monoclinic CaB<sub>12</sub>H<sub>12</sub> (space group C2/c, no. 15) by DFT-r2SCAN (remark: elastically unstable) -> elastic constant (C46) 1.7 GPa
triclinic C<sub>12</sub>H<sub>22</sub>Er<sub>2</sub>O<sub>23</sub> (space group P1, no. 1) by r2SCAN+rVV10 -> elastic constant (C45) 0.3 GPa, elastic constant (C46) 2.7 GPa, elastic constant (C56) 0.3 GPa
monoclinic MgIn<sub>4</sub>Ga (space group C2/m, no. 12) by DFT-r2SCAN -> elastic constant (C11) 54.1 GPa, elastic constant (C12) 38.3 GPa, elastic constant (C13) 43.2 GPa, elastic constant (C22) 53.3 GPa, elastic constant (C23) 43.0 GPa, elastic constant (C33) 56.3 GPa
orthorhombic TlFe<sub>2</sub>Se<sub>2</sub> (space group Cmcm, no. 63) by DFT-r2SCAN -> elastic constant (C11) 75.4 GPa, elastic constant (C12) 27.6 GPa, elastic constant (C13) 26.9 GPa, elastic constant (C22) 58.4 GPa, elastic constant (C23) 30.6 GPa, elastic constant (C33) 83.9 GPa
triclinic C<sub>6</sub>H<sub>8</sub>Br<sub>2</sub>HgN<sub>2</sub> (space group P-1, no. 2) by r2SCAN+rVV10 -> elastic constant (C44) 8.7 GPa, elastic constant (C55) 5.0 GPa, elastic constant (C66) 3.9 GPa, elastic constant (C14) 3.5 GPa, elastic constant (C15) 0.3 GPa, elastic constant (C16) 0.9 GPa
triclinic LaSe<sub>2</sub>F (space group P-1, no. 2) by DFT-r2SCAN -> elastic constant (C45) 7.3 GPa, elastic constant (C46) 0.0 GPa, elastic constant (C56) -0.7 GPa
La2Mg4IrPd (space group Amm2) by DFT-r2SCAN -> elastic constant (C11) 80.7 GPa, elastic constant (C12) 57.7 GPa, elastic constant (C13) 33.2 GPa, elastic constant (C22) 86.6 GPa, elastic constant (C23) 51.8 GPa, elastic constant (C33) 98.2 GPa
rhombohedral ScMgPd<sub>4</sub>Sn<sub>2</sub> (space group R-3m, no. 166) by DFT-r2SCAN -> elastic constant (C11) 199 GPa, elastic constant (C12) 103 GPa, elastic constant (C13) 87.5 GPa, elastic constant (C33) 216 GPa, elastic constant (C44) 34.5 GPa, elastic constant (C14) -22.5 GPa
Sr2AuGe (space group P21/m) by DFT-r2SCAN -> elastic constant (C44) 25.2 GPa, elastic constant (C55) 18.3 GPa, elastic constant (C66) 22.6 GPa, elastic constant (C15) 0.9 GPa, elastic constant (C25) 0.2 GPa, elastic constant (C35) -1.7 GPa
hexagonal W<sub>3</sub>MoSe<sub>8</sub> (space group P-6m2, no. 187) by r2SCAN+rVV10 -> elastic constant (C11) 199 GPa, elastic constant (C12) 43.5 GPa, elastic constant (C13) 11.1 GPa, elastic constant (C33) 48.3 GPa, elastic constant (C44) 16.0 GPa
tetragonal SrMgGa<sub>3</sub> (space group I-4m2, no. 119) by DFT-r2SCAN -> elastic constant (C11) 95.7 GPa, elastic constant (C12) 33.7 GPa, elastic constant (C13) 24.6 GPa, elastic constant (C33) 110 GPa, elastic constant (C44) 48.1 GPa, elastic constant (C66) 39.5 GPa
monoclinic BaSeO<sub>3</sub> (space group P2<sub>1</sub>/m, no. 11) by DFT-r2SCAN -> elastic constant (C11) 97.0 GPa, elastic constant (C12) 46.5 GPa, elastic constant (C13) 28.5 GPa, elastic constant (C22) 95.0 GPa, elastic constant (C23) 23.3 GPa, elastic constant (C33) 83.2 GPa
monoclinic V<sub>2</sub>SeS<sub>3</sub> (space group Pm, no. 6) by r2SCAN+rVV10 -> elastic constant (C46) -6.0 GPa
rhombohedral Ba<sub>6</sub>PdAu (space group R-3, no. 148) by DFT-r2SCAN -> elastic constant (C11) 22.6 GPa, elastic constant (C12) 7.3 GPa, elastic constant (C13) 7.6 GPa, elastic constant (C33) 27.9 GPa, elastic constant (C44) 6.4 GPa, elastic constant (C14) -1.5 GPa
triclinic C<sub>14</sub>H<sub>8</sub>Mn<sub>2</sub>N<sub>12</sub>W (space group P-1, no. 2) by r2SCAN+rVV10 -> elastic constant (C24) 3.8 GPa, elastic constant (C25) 1.0 GPa, elastic constant (C26) 1.6 GPa, elastic constant (C34) -5.0 GPa, elastic constant (C35) -7.0 GPa, elastic constant (C36) 3.9 GPa
Pd4Cu3Al2 (space group P-3m1) by DFT-r2SCAN -> elastic constant (C11) 283 GPa, elastic constant (C12) 138 GPa, elastic constant (C13) 102 GPa, elastic constant (C33) 299 GPa, elastic constant (C44) 54.6 GPa, elastic constant (C14) -35.0 GPa
orthorhombic CeIr<sub>2</sub>B<sub>2</sub> (space group Fddd, no. 70) by DFT-r2SCAN -> elastic constant (C11) 224 GPa, elastic constant (C12) 149 GPa, elastic constant (C13) 193 GPa, elastic constant (C22) 341 GPa, elastic constant (C23) 120 GPa, elastic constant (C33) 262 GPa
Ti5Ir4Zn (space group P4/mmm) by DFT-r2SCAN (remark: elastically unstable) -> elastic constant (C11) 153 GPa, elastic constant (C12) 295 GPa, elastic constant (C13) 171 GPa, elastic constant (C33) 260 GPa, elastic constant (C44) 84.6 GPa, elastic constant (C66) 85.7 GPa
monoclinic NiF<sub>3</sub> (space group C2/m, no. 12) by r2SCAN+U+rVV10 -> elastic constant (C46) -1.7 GPa
monoclinic CsMo<sub>2</sub>O<sub>2</sub>(PO<sub>4</sub>)(P<sub>2</sub>O<sub>7</sub>) (space group P2/c, no. 13) by r2SCAN+U -> elastic constant (C46) -10.5 GPa
Sc4Te5S (space group C2/m) by r2SCAN+rVV10 -> elastic constant (C46) -3.0 GPa
Mg3Ni20B6 (space group Fm-3m) by DFT-r2SCAN -> elastic constant (C11) 337 GPa, elastic constant (C12) 154 GPa, elastic constant (C44) 99.3 GPa
tetragonal Rb<sub>2</sub>BaPt<sub>2</sub>(CN)<sub>8</sub> (space group P4/mmm, no. 123) by DFT-r2SCAN -> elastic constant (C11) 51.1 GPa, elastic constant (C12) 35.6 GPa, elastic constant (C13) 10.9 GPa, elastic constant (C33) 23.1 GPa, elastic constant (C44) 4.2 GPa, elastic constant (C66) 18.6 GPa
Hf4MoS (space group C2/m) by DFT-r2SCAN -> elastic constant (C44) 50.6 GPa, elastic constant (C55) 81.9 GPa, elastic constant (C66) 68.1 GPa, elastic constant (C15) 3.5 GPa, elastic constant (C25) -1.1 GPa, elastic constant (C35) -7.0 GPa
triclinic C<sub>12</sub>H<sub>21</sub>NO<sub>4</sub> (space group P1, no. 1) by r2SCAN+rVV10 -> elastic constant (C44) 5.0 GPa, elastic constant (C55) 6.7 GPa, elastic constant (C66) 7.5 GPa, elastic constant (C14) -0.1 GPa, elastic constant (C15) 0.8 GPa, elastic constant (C16) -3.4 GPa
orthorhombic V<sub>6</sub>Cr<sub>5</sub>Al (space group Immm, no. 71) by DFT-r2SCAN -> elastic constant (C44) 45.8 GPa, elastic constant (C55) 82.3 GPa, elastic constant (C66) 47.1 GPa
rhombohedral Sc<sub>4</sub>PdAu<sub>2</sub>Ga (space group R-3m, no. 166) by DFT-r2SCAN -> elastic constant (C11) 169 GPa, elastic constant (C12) 86.5 GPa, elastic constant (C13) 71.7 GPa, elastic constant (C33) 185 GPa, elastic constant (C44) 37.3 GPa, elastic constant (C14) -13.4 GPa
rhombohedral TiVF<sub>6</sub> (space group R-3, no. 148) by r2SCAN+U -> elastic constant (C11) 48.2 GPa, elastic constant (C12) -26.9 GPa, elastic constant (C13) 14.7 GPa, elastic constant (C33) 70.7 GPa, elastic constant (C44) 43.3 GPa, elastic constant (C14) -23.6 GPa
tetragonal V<sub>2</sub>Ru<sub>3</sub>In (space group P4/mmm, no. 123) by DFT-r2SCAN -> elastic constant (C11) 350 GPa, elastic constant (C12) 157 GPa, elastic constant (C13) 162 GPa, elastic constant (C33) 248 GPa, elastic constant (C44) 105 GPa, elastic constant (C66) 105 GPa
YSc2HfAs4 (space group P2/m) by DFT-r2SCAN -> elastic constant (C11) 183 GPa, elastic constant (C12) 48.3 GPa, elastic constant (C13) 62.9 GPa, elastic constant (C22) 183 GPa, elastic constant (C23) 63.3 GPa, elastic constant (C33) 168 GPa
tetragonal Ti<sub>3</sub>Ru<sub>2</sub>Rh (space group P4/mmm, no. 123) by DFT-r2SCAN -> elastic constant (C11) 364 GPa, elastic constant (C12) 161 GPa, elastic constant (C13) 142 GPa, elastic constant (C33) 386 GPa, elastic constant (C44) 83.0 GPa, elastic constant (C66) 84.0 GPa
SrNi5P3 (space group Cmcm) by DFT-r2SCAN -> elastic constant (C44) 57.0 GPa, elastic constant (C55) 87.3 GPa, elastic constant (C66) 74.1 GPa